DFT results

Compound & Symmetry & Functional & Remark & Volume [Å³/atom] \\
\hline
YCaO$_4$ & Cm & MACE-MPA-0 (machine-learned potential) & - & 14.2 \\
CaMg4Au2 & P42/mnm & DFT-r2SCAN & - & 21.9 \\
Pt$_2$TaS$_2$Se$_4$ & Cm & rVV10 & - & 21.4 \\
Hg3SSe2 & Cmc21 & PET-OMAD-S (machine-learned potential) & - & 27.6 \\
CrPdAu2 & P4/mmm & DFT-r2SCAN & - & 16.2 \\
Bi$_3$SbS$_2$Se$_4$ & Pm & r2SCAN+D3(BJ) & - & 27.6 \\
Ni$_9$Nb$_2$Ti$_2$Zr$_2$ & P1 & DFT-r2SCAN & - & 13.6 \\
InRhLa$_4$ & C2/c & DFT-r2SCAN & - & 31.1 \\
Mg2NiAg & Fm-3m & PET-OMat-S (machine-learned potential) & - & 16.2 \\
PdNb$_5$TiTa & Immm & PET-MAD-S 1.6 (machine-learned potential) & - & 17.4 \\
FeCoNi4 & Pmm2 & MEAM (force field) & - & 11.2 \\
PtCo$_2$Fe & I$\bar{4}$m2 & DFT-r2SCAN & - & 12.4 \\
Ru$_4$Sc$_5$ZrMg$_2$ & I4/mmm & DFT-PBEsol & - & 18.5 \\
BeCuSeTe & Cc & DFT-r2SCAN & - & 21.1 \\
SnGaNiSiO$_6$ & R3 & DFT-PBEsol & - & 9.9 \\
Ta3NbIr5 & Imm2 & MACE-MPA-0 (machine-learned potential) & - & 15.8 \\
IrIn2BiO8 & Cmmm & DFT-PBEsol & not the ground state & 12.7 \\
GaInSTe & P$\bar{3}$m1 & MACE-MPA-0+D3(BJ) (machine-learned potential) & - & 27.6 \\
SnInNi$_2$Cu$_4$ & Imma & DFT-HSE06 & - & 13.7 \\
ZrHfSc$_6$Mg$_4$ & I4/mmm & PET-MAD-S 1.6 (machine-learned potential) & - & 23.7 \\
CoTi$_3$Hf$_3$Sb$_2$ & P$\bar{6}$2m & DFT-r2SCAN & - & 19.0 \\
Cu$_4$YMg & F$\bar{4}$3m & r2SCAN-L & - & 15.5 \\
AuCu$_3$Ir$_4$Ba$_8$ & R3m & PET-OMat-S (machine-learned potential) & - & 37.0 \\
Ti$_2$TaSiC$_4$ & P3m1 & DFT-PBEsol & - & 12.5 \\